DFT results

DFT (r2SCAN) predicts that a neutral O vacancy (next to 2 Cd and 4 Mg) in ordered Mg0.5Cd0.25Zn0.25O (P4/mmm, #123) (32-atom cell, from the pure elements) has a defect formation energy of 4.48 eV.
DFT (PBEsol) predicts that a neutral P-on-Cl antisite in FePCl (Pmn21) (24-atom cell, from the pure elements) (remark: doubtful: it includes the strain energy of another functional's geometry) has a defect formation energy of 0.91 eV.
r2SCAN+D3(BJ) predicts that a neutral Te vacancy (3-fold site) in Sb2STe2 (R3m, #160) (35-atom cell, from the pure elements) (remark: doubtful: it includes the strain energy of another functional's geometry) has a defect formation energy of 1.49 eV.
PET-OMAD-S+D3(BJ) (machine-learned potential) predicts that a neutral Al interstitial in InGaAlP3 (Imm2, #44) (30-atom cell, from the pure elements) has a defect formation energy of 2.15 eV.
SevenNet-0 (machine-learned potential) predicts that a neutral O vacancy (next to 2 Hg and 4 Mg) in Mg3HgO4 (Cmmm) (32-atom cell, from the pure elements) has a defect formation energy of 2.52 eV.
DFT (PBEsol) gives a neutral Hf vacancy in Hf2Ta3C5 (C2/m, #12) (30-atom cell, from the pure elements) a defect formation energy of 6.40 eV.
PET-MAD-S 1.6 (machine-learned potential) gives a neutral W vacancy in RbW2O6 (Fm-3m, #225) (36-atom cell, from the pure elements) a defect formation energy of 12.88 eV.
r2SCAN+rVV10 gives a neutral Mo-on-W antisite defect in ordered W0.5Mo0.5S0.5Se1.5 (P3m1, #156) (24-atom cell, from the pure elements) (remark: doubtful: it includes the strain energy of another functional's geometry) a defect formation energy of -0.45 eV.
DFT (PBEsol) gives a neutral Mg vacancy in Mg4AlNbO8 (I-4) (28-atom cell, from the pure elements) (remark: doubtful: it includes the strain energy of another functional's geometry) a defect formation energy of 8.21 eV.
DFT (LDA) predicts that a neutral Se vacancy (site 2 of 3) in Sn4S4Se3Te (P3m1) (36-atom cell, from the pure elements) (remark: doubtful: it includes the strain energy of another functional's geometry) has a defect formation energy of 1.34 eV.
LAK gives a neutral W vacancy in ordered W0.5Mo0.5Se1.5Te0.5 (P3m1, #156) (24-atom cell, from the pure elements) (remark: doubtful: it includes the strain energy of another functional's geometry) a defect formation energy of 4.59 eV.
SevenNet-0 (machine-learned potential) predicts that a neutral O interstitial in Sc2TiSiO7 (Cm) (33-atom cell, from the pure elements) has a defect formation energy of 1.08 eV.
DFT (PBE) predicts that a neutral vanadium-on-Nb antisite defect in VNbC2 (R-3m, #166) (28-atom cell, from the pure elements) has a defect formation energy of 0.32 eV.
MACE-MPA-0+D3(BJ) (machine-learned potential) predicts that a neutral W-on-Mo antisite (site 1 of 3) in WMo3Se6Te2 (P3m1) (36-atom cell, from the pure elements) has a defect formation energy of 0.48 eV.
PBE+D3(BJ) gives a neutral In vacancy (next to 1 As and 3 P) in In3PAs2 (P3m1, #156) (24-atom cell, from the pure elements) (remark: doubtful: it includes the strain energy of another functional's geometry) a defect formation energy of 4.00 eV.
DFT (LDA) gives a neutral S-on-Se antisite defect (site 1 of 5) in Cd3Hg3SSe5 (P3m1, #156) (36-atom cell, from the pure elements) (remark: doubtful: it includes the strain energy of another functional's geometry) a defect formation energy of -0.06 eV.
DFT (PBEsol) predicts that a neutral As vacancy in SrCo2As2 (I4/mmm, #139) (25-atom cell, from the pure elements) has a defect formation energy of 3.09 eV.
PBE+D3(BJ) predicts that a neutral Cu interstitial in HfZrN2I2 (R3m) (24-atom cell, from the pure elements) (remark: doubtful) has a defect formation energy of 1.87 eV.
MACE-MPA-0 (machine-learned potential) gives a neutral C interstitial in face-centered cubic Au (27-atom cell, from the pure elements) a defect formation energy of 4.26 eV.
DFT (PBE) predicts that a neutral As vacancy (site 3 of 3) in ordered Ga0.5Al0.5P0.25As0.75 (P1, #1) (32-atom cell, from the pure elements) has a defect formation energy of 3.73 eV.
DFT (PBE) gives a neutral Zn vacancy (next to 3 Se and 1 Te) in ordered ZnSe0.5Te0.5 (P3m1, #156) (36-atom cell, from the pure elements) (remark: doubtful) a defect formation energy of 2.24 eV.
rev-vdW-DF2 gives a neutral Nb vacancy in TaNbP2 (Imm2) (36-atom cell, from the pure elements) (remark: doubtful: it includes the strain energy of another functional's geometry) a defect formation energy of 4.42 eV.
DFT (PBE) predicts that a neutral Ge-on-Ir antisite defect in IrPd2NiGe2 (P-4m2, #115) (24-atom cell, from the pure elements) has a defect formation energy of 1.49 eV.
PET-MAD-S 1.6 (machine-learned potential) predicts that a neutral N vacancy in CaN2 (I4/mmm) (24-atom cell, N-rich) has a defect formation energy of 0.41 eV.
r2SCAN+D3(BJ) gives a neutral N vacancy (next to 4 Sc and 2 Y) in Sc4YN5 (C2/m, #12) (50-atom cell, from the pure elements) (remark: doubtful: it includes the strain energy of another functional's geometry) a defect formation energy of 3.88 eV.
DFT (PBEsol) predicts that a neutral lattice vacancy in gray antimony (Sb) (32-atom cell, from the pure elements) has a defect formation energy of 1.35 eV. Experimentally, Sb (rhombohedral, R-3m) has a vacancy formation energy of 1.4 eV.
optB88-vdW gives a neutral S vacancy in ordered PbS0.5Se0.5 (R-3m, #166) (28-atom cell, from the pure elements) (remark: doubtful) a defect formation energy of 2.46 eV.
MACE-MPA-0 (machine-learned potential) gives a neutral O vacancy (next to 1 Si and 2 Sn) in ordered Sn0.75Si0.25O2 (Immm, #71) (36-atom cell, from the pure elements) a defect formation energy of 3.78 eV.
DFT (PBE) gives a neutral Si vacancy (site 3 of 4) in ordered Si0.5Ge0.125Sn0.375 (R3m, #160) (32-atom cell, from the pure elements) a defect formation energy of 1.28 eV.
DFT (r2SCAN) gives a neutral B vacancy (next to 5 B and 1 C) in rhombohedral B4C (R-3m, #166) (60-atom cell, C-rich) a defect formation energy of 4.48 eV.
WC gives a neutral N vacancy in YInN2 (R-3m, #166) (28-atom cell, from the pure elements) (remark: doubtful: it includes the strain energy of another functional's geometry) a defect formation energy of 2.99 eV.
DFT (PBEsol) predicts that a neutral As-on-In antisite defect (next to 1 As and 3 Sb) in CuPt-ordered InAs0.5Sb0.5 (28-atom cell, from the pure elements) has a defect formation energy of 1.05 eV.